Calculated properties

Calculations on Hf2SnO2S4 [P-3m1] with r2SCAN+rVV10 yield a formation energy from the elements of -2.02 eV per atom. With r2SCAN+rVV10, we obtain for Bi2ScGaO6 [Cm] a formation energy from the elements of -2.14 eV per atom.